DFT results

crystal & space group & functional & largest atomic moment [μB] & magnetisation [T] & lead of parallel spins over the best other order [meV per magnetic atom] \\
\hline
MgFe4O5 & #2 & r2SCAN+U & 3.39 & 0.00 & -40 \\